aqueous [Mn(C5H7O2)(H2O)4]²⁺, octahedral, quintet, ligand bound by 2 carbonyl O; ligand, in any protonation state: acetylacetonate by ωB97M-V/SMD//B3LYP-D4 with no outer waters -> q_IAO(Mn) 1.71 e, intrinsic atomic orbital charge on the acetylacetonate ligand -0.26 e, mean IAO partial charge on the H₂O ligands 0.14 e, highest IAO charge on any H atom 0.455 e, atomic spin population of manganese 3.91
wurtzite aluminium nitride, substitutional Ir on the Al site, orientation-averaged, defect charge -1, spin moment 3 μ_B, concentration 1·10²⁰ cm⁻³, neglecting scattering by free electrons and holes by HSE06 (partly with r2SCAN force constants) + T-matrix and Boltzmann transport (remark: the same calculation in r2SCAN missed its lab check on dopants that give free carriers; leaves out scattering by the defect's spin or reorientation) -> κ_lat at 300 K with the defects modeled as pure mass disorder 120 W/(m K)
Fe_6 adsorbed on pristine β-Si3N4(0001), prior to any reaction with the substrate by rev-vdW-DF2 (remark: the same calculation in r2SCAN+rVV10 missed its lab check; its magnetic state differs between methods; the surface is metastable, as it has a lower form; the flat form isn't level) -> relative energy of the upright or heaped isomer with respect to the flat-lying isomer 0.72 eV
free-standing (001) slab of monoclinic (P21/c) ZrO2 with 6 cation layers, H2O coverage of 3 per 27 Å² on each side by HSE06 on r2SCAN+rVV10 geometries (remark: this method missed its lab check; sensitive to the arrangement of H; the k-mesh can miss a band edge) -> E_vac − E_VBM(bulk) averaged over both surfaces 6.81 eV
clean GaAs(111)A-2×2, reaction H2O(g) → OH* + H* (dissociative adsorption; OH goes to the Ga atom and H to the As atom) at two bonded surface atoms (bare Ga and bare As), 1.66 nm² cell by r2SCAN+rVV10 -> Bader atomic charge Q(Ga) of the reacting atom in the transition-state structure 0.97 e, Bader atomic charge Q(As) of the reacting atom in the transition-state structure -0.57 e, Bader atomic charge Q(O) of the reacting atom in the transition-state structure -1.18 e, Bader atomic charge Q(H) of the reacting atom in the transition-state structure 0.16 e
wurtzite Zn0.67Mg0.33O with Ga on 4.17% of the cation sites and compensating vacancies on 2.08% of the cation sites, stress-free, one quasi-random Zn29Mg16Ga2O48 cell by r2SCAN+rVV10 -> mass density 4.719 g/cc, effective frequency of polar phonons polarised perpendicular to c 435 cm^-1, effective polar phonon frequency (∥ c) 384 cm^-1
amorphous In-Ga-Zn oxide (In:Ga:Zn = 3:1:1), In atom (bonded to 6 O; 3.59 Å from the defect) at an O vacancy holding one H (charge +1; as H on metal; the missing O was bonded to 2 In and 1 Ga; nearest metals Ga at 1.8 Å, In at 2.1 Å, In at 2.6 Å, In at 3.2 Å and In at 3.7 Å) by LAK on r2SCAN geometries (remark: such values missed their lab check, which had only other elements; a learned potential made the glass) -> ¹¹⁵In NQCC (C_Q) -78 MHz
substitutional germanium on an tungsten site in a-Ni55W45, averaged over sites by RPBE on r2SCAN geometries (remark: not checked against measurements; a learned potential made the glass; only 1 site gave a value) -> E_sub with μ_Ge and μ_W set to the bulk elements -0.05 eV
a-In–Ga–Zn–O with cation ratio In:Ga:Zn = 2:3:1, O atom (bonded to 2 Ga and 1 Zn; to 2 Ga without the defect; 3.86 Å from the defect) at interstitial H (charge -1; as a hydroxyl; nearest metals Zn at 2.3 Å, Zn at 2.4 Å, Ga at 2.5 Å, Ga at 2.6 Å and Zn at 2.7 Å) by r2SCAN meta-GGA (remark: not checked against measurements; a learned potential made the glass; metals trap two of the electrons, and in HSE06 such forms are almost never as stable as charge +1; without the cell's charged background, about 0.2 eV higher per unit of positive charge; with the core hole its sign may differ) -> initial-state ΔBE(O 1s) vs. the O mean in the defect-free film 0.16 eV, initial-state chemical shift of the O 1s XPS binding energy from the same atom's defect-free value 0.78 eV
indium gallium zinc oxide (P2/m), vacancy on the In sublattice neighboring substitutional Mg on the Zn site, ordered-cation cell, In site, coordination number 6 (O), d_avg = 2.19 Å, M = 1 μB (q = -2), M = 0 μB (q = -3) by DD-r2SCAN (remark: the same atoms are lower as another defect; the pair isn't bound at some charges) -> (2−/3−) triple acceptor level above the valence band 2.17 eV, (2−/3−) triple acceptor level below the conduction band 1.91 eV
gas-phase dissociative ionization e⁻ + Co(CO)(NO)(thf) → Co(NO)(thf)⁺ + CO + 2 e⁻, thf: tetrahydrofuran by ωB97M-V//ωB97X-D3(BJ) (remark: not checked against measurements; spin-contaminated; a ground state's spin is unsure) -> thermochemical threshold at 0 K 7.04 eV
a-In–Ga–Zn–O with cation ratio In:Ga:Zn = 3:2:1, O atom (bonded to 2 In and 1 Ga; to 2 In, 1 Ga and 1 Zn without the defect; 3.62 Å from the defect) at an O vacancy holding one H (charge +1; as H on metal; the missing O was bonded to 1 In, 1 Ga and 1 Zn; nearest metals Ga at 1.7 Å, In at 2.0 Å, Zn at 3.2 Å, Ga at 3.2 Å and In at 3.7 Å) by r2SCAN meta-GGA (remark: not checked against measurements; a learned potential made the glass; includes a lasting rearrangement of the glass; without the cell's charged background, about 0.2 eV higher per unit of positive charge; with the core hole its sign may differ) -> initial-state ΔBE(O 1s) vs. the O mean in the defect-free film -0.46 eV, initial-state chemical shift of the O 1s XPS binding energy from the same atom's defect-free value -0.48 eV
regular Si-Si bond near the SiO2/Si0.75Ge0.25(001) interface with Si0.75Ge0.25 strained to Si, 1.6 Å into the Si0.75Ge0.25 from interface 1, total charge 0, reaction: Si-Si + H2S → Si-SH + H-Si by RPBE + transition-state theory with a kT/h prefactor (remark: one path at one site in one model; an end point may not be fully relaxed; more than one step, with one saddle converged; the reactants have a lower arrangement; not checked against measurements) -> log10 of the ZPE-corrected forward rate constant in s⁻¹ at 125 °C -12.0, log10 of the ZPE-corrected forward rate constant in s⁻¹ at 400 °C -1.6
titanium monocarbide (Fm-3m), vacancy-mediated Cd diffusion, C-site species + V_C pair, chemical-potential range cut off by elemental precipitation or spontaneous vacancies, stability against other compounds not imposed by PBEsol on r2SCAN geometries (remark: the same calculation in r2SCAN missed its lab check; diffusion in real samples may be far faster) -> activation energy for diffusion including vacancy formation in the titanium-rich limit 2.97 eV, activation energy for diffusion including vacancy formation in the carbon-rich limit 3.64 eV
ScF3 (bulk) (Pm-3m), etch reaction ScF3(s) + 2 CF3COOH(g) → ScF(CF3COO)2(g) + 2 HF(g) by r2SCAN+rVV10 -> overall reaction energy per removed atom 3.29 eV
rutile stannic oxide (P4_2/mnm), substitutional Zn on the Sn site neighboring substitutional Sb on the Sn site, global-minimum configuration found for each charge state by HSE06 hybrid DFT (remark: not checked against measurements) -> lowest principal value of the elastic dipole tensor for q = -1, E_F = E_VBM (positive = expansive) -3.3 eV, P_2 (principal elastic dipole components ordered P_1 ≤ P_2 ≤ P_3, positive = expansive), q = -1, E_F = E_VBM -1.3 eV, largest principal value of the elastic dipole tensor in charge state -1 with the Fermi level at the VBM (positive for lattice expansion) -1.3 eV
clean (2 × 1) Si(001) surface, band of the antisymmetric stretch of H bonded to Ge and Si (one mode per cell) at the reacting site after the step Ge2H6(g) → Ge2H5* + H* (at neighbouring atoms of two dimers in one row (bare Si and bare Ge)), simulation cell of 2.4 nm² by DFT (PBEsol) (remark: the product may have lower forms) -> harmonic vibrational frequency 1538 cm^-1
Sn_Ti substitutional defect at the (011) twin boundary in C54-type TiSi2, 1 solute atom per 1.13 nm², axes chosen with a < b < c by RPBE (remark: not checked against measurements) -> segregation energy at the most stable site, relative to a substitutional site in bulk TiSi2 (negative = favorable segregation) -0.79 eV
CH3CH2I* → CH2CH2I* + H* on Ru(0001) precovered with 5.9 Cl/nm², A = 1.02 nm² by harmonic transition-state theory on rev-vdW-DF2 (remark: this method missed its lab check on clean surfaces' barriers; the barrier may be too high, as the path starts above the reactants' lowest state) -> log10(k_f/s⁻¹) at 200 °C 1.8, log10(k_f/s⁻¹) at 300 °C 3.5, log10(k_f/s⁻¹) at 400 °C 4.8, log10 of the backward rate constant in site⁻¹ s⁻¹ at 300 °C and unit coverages 8.5
zinc(II) sulfide (F-43m), Cu substituting for Zn at an undissociated screw dislocation, Burgers vector 1/2⟨110⟩, line along ⟨110⟩, core structure: shuffle set, in the middle of a six-membered ring, one defect per 15.2 Å of line by r2SCAN meta-GGA -> distance between Cu and its closest neighboring atom at the core, charge -1 2.19 Å, q_Löwdin(Cu) at the dislocation core, defect charge q = -1 0.63 e, distance of the lowest-energy site from the dislocation core centre, charge state -1 2.6 Å, percentage excess in Voronoi volume, in the pristine core, at its preferred site in charge state -1 0.8 %
SnF4(001) slab, reaction Sn* + 4 F* + THF(g) → Sn vacancy + SnF4(THF)(g) at a top Sn atom (originally bonded to 6 F), cell area 1.65 nm² by rev-vdW-DF2//r2SCAN+rVV10 (remark: not checked against measurements) -> overall reaction energy per removed atom 2.30 eV
regular Si–Si bond near the relaxed Si0.25Ge0.75(001)/SiO2 interface, 0.7 Å into the Si0.25Ge0.75 from interface 2, total charge 0, reaction: Si-Si + H2O → Si-OH + H-Si by HISS (remark: one path at one site in one model; the bonds that change differ from those named; the reactants have a lower arrangement; not checked against measurements) -> forward activation energy 2.09 eV, reaction energy ΔE_r (E_FS − E_IS) 0.35 eV
10-cation-layer free-standing (0001) slab of hexagonal wurtzite ZnO (P63mc), (2×2) cell, F⁻(ads) on the + face, H⁺(ads) on the − face, 2 of each per 36 Å² by PBEsol on r2SCAN+rVV10 geometries (remark: not checked against measurements) -> E_surf (mean of both faces, relative to the crystal and free HF at 0 K) 0.3 J m⁻², energy relative to bulk wurtzite (P63mc) and isolated HF at 0 K 36.5 meV per cation, ΔE per surface charge pair added by HF uptake, vs. the bare slab (negative if favorable) -3.331 eV
a regular Si-Si bond near the interface of SiO2 on relaxed Si0.5Ge0.5(001), 0.7 Å into the Si0.5Ge0.5 from interface 2, total charge 0, reaction: Si-Si + H2 → Si-H + H-Si by RPBE (remark: one path at one site in one model; not checked against measurements) -> relative energy of the initial state (zero: separated neutral site and H2 gas molecule) 0.61 eV, TS energy referenced to the separated reactants, neutral site and gas-phase H2 2.51 eV, final-state energy on the reaction path, measured from the unreacted neutral site and isolated H2 1.57 eV